DFT results

Calculations on monoclinic Sc12C5S7 (C2/m) with phonons alone in PBEsol, at 300 K yield an electronic mean free path ℓ at T = 300 K of 13.6 nm.

With phonons alone in PBEsol, at 300 K, we obtain for Hf2TlC (P63/mmc) an electronic mean free path ℓ at T = 300 K of 18.8 nm.